First-principles data

Compound & Theory & Remark & Log10 of an upper bound on the high-pressure rate constant in s⁻¹ (200 °C) & Log10 of an upper bound on the high-pressure rate constant in s⁻¹ (300 °C) & Log10 of an upper bound on the high-pressure rate constant in s⁻¹ (400 °C) \\
\hline
gas-phase reaction RuCpI(CO)2 → RuCpI(CO) + CO & a collision-limit estimate on ωB97M-V//PBE0-D3(BJ) & not checked against measurements & 0.7 & 3.7 & 5.8 \\